Calculated properties

crystal & symmetry & case & method & remark & result & experiment \\
\hline
trigonal In4Bi & P-3m1 & -1.6% strain applied along the [1-100] axis & LDA & - & theoretical bandgap energy 0.00 eV & - \\
rhombohedral InGa4N5 & R3m & - & PET-OMat-S (machine-learned potential) & - & V/N 12.6 Å³/atom & - \\
TiTaMoAl & Cmm2 & - & TPSS & - & DOS near E_F (about ±0.4 eV) 0.566 states/eV per atom & - \\
wurtsalt ZnZrN2 & P3m1 & under 2.5 GPa & PET-MAD-S 1.6+D3(BJ) (machine-learned potential) & - & V/N 12.0 Å³/atom & - \\
tetragonal MgZnTe2 & P-4m2 & biaxially strained by +0.5% in the (100) plane & LDA & - & ΔE vs. the undeformed cell 0.310 meV/atom; average in-plane stress (tensile positive) 0.418 GPa & - \\
triclinic RbCdIrI2Br2Cl2 & P1 & - & BLYP & - & theoretical bandgap energy 1.51 eV & - \\
delafossite AgAlO2 & R-3m & biaxially strained by -0.5% in the (0001) plane & DD-RSH-CAM & - & theoretical lowest direct band-gap energy E_dir 5.090 eV & - \\
rhombohedral Sc2YAl2N5 & R-3m & - & HSE06 & - & theoretical bandgap energy 1.47 eV & - \\
cubic V6PtNi & Pm-3 & - & LDA & - & DOS near E_F (about ±0.2 eV) 1.350 states/eV per atom & - \\
monoclinic CsRb2AuC4N4 & Cc & - & HSE06 & - & theoretical bandgap energy 5.42 eV & - \\
rhombohedral Li4Ge4As3P & R3m & - & PET-OMat-S (machine-learned potential) & - & V/N 20.0 Å³/atom & - \\
tetragonal Ba4SbAs & P4/mmm & keeping the Sr4SbAs lattice & OFR2 & - & DOS near E_F (about ±0.2 eV) 0.618 states/eV per atom & - \\
tetragonal MnAlSi & I4/mmm & - & RPA@r2SCAN & - & enthalpy of formation -0.23 eV/atom & - \\
B2 RhIn & - & biaxially strained by -2% in the (001) plane & HSE03 & - & theoretical bandgap energy 0.00 eV & - \\
ZnO & F-43m & +2.25% shear strain between [001] and [110] & PBEsol & - & ΔE vs. the undeformed cell 1.184 meV/atom; τ 1.434 GPa & - \\
monoclinic Ba2CuNiO4 & C2/m & biaxially strained by -2% in the (001) plane & r2SCAN+rVV10 & - & largest single-site spin moment (m_max) 0.561 μB; ΔE vs. the undeformed cell 8.339 meV/atom; average in-plane stress (tensile positive) -4.429 GPa & - \\
tetragonal ZrSnO4 & I41md & - & G0W0+BSE & - & n at 589 nm including e–h interaction 2.055 & - \\
hexagonal AgCuAl2 & P63mc & - & r²SCAN & - & mass density 6.113 g/cc; nearest-neighbor distance averaged over all atoms 2.519 Å; lattice constant a 4.246 Å; cell length c 7.842 Å; average nearest-neighbor distance at the 11-coordinate Ag site 2.733 Å & - \\
tetragonal InGa2Al2P5 & I-4m2 & - & PBEsol & - & C13 61.22 GPa; C33 122.7 GPa; C44 57.61 GPa; isotropic Poisson ratio (VRH) 0.268; Vickers hardness (empirical model) 6.775 GPa; polycrystalline longitudinal sound velocity 6.249 km/s & - \\
tetragonal SrMgO2 & P4/mmm & - & PBEsol & without LO-TO splitting & top zone-centre optical mode 477 cm^-1 & - \\
monoclinic In5GaTe4 & C2/m & - & MACE-MPA-0 (machine-learned potential) & - & K_0 24 GPa & - \\
tetragonal BaScP & P4/nmm & - & MS-PBEl & - & DOS near E_F (about ±0.4 eV) 0.880 states/eV per atom & - \\
BaAg2SiSe4 & I-42m & - & HSE06 & - & theoretical bandgap energy 1.25 eV & band gap 1.83 eV (tetragonal) \\
trigonal ZnS & P3m1 & - & PBEsol & - & theoretical bandgap energy 2.10 eV & ZnS (phase not stated): band gap 3.6 eV (bulk) \\